First-principles data

DD-PBE0 on HSE06 geometries predicts that an O vacancy defect next to an O vacancy defect in theta-Al2O3 (charge -1, spin 1/2, on the O site with 3 Al at a mean 1.83 Å and the O site with 3 Al at a mean 1.79 Å, about C1 symmetry, nucleus: Al with 4 O at 1.89 to 2.07 Å, with the most spin) (remark: the isotropic part lacks core polarization) has a ²⁷Al Fermi contact coupling A_iso of 780 MHz and a ²⁷Al dipolar hyperfine coupling b (A_∥ = a_iso + 2b) of 19.0 MHz. hybrid DFT (HSE06) predicts that Hf on Al's site next to Ti on Al's site in wurtzite AlN (P63mc) (charge -1, spin 3/2, about C1 symmetry, nucleus: Al with 4 N at 1.82 to 1.91 Å, 3.12 Å from the atom with the most spin) (remark: the ground state is unsure; the isotropic part lacks core polarization) has a ²⁷Al Fermi contact coupling A_iso of 12.1 MHz and a ²⁷Al dipolar hyperfine coupling b (A_∥ = a_iso + 2b) of 0.72 MHz.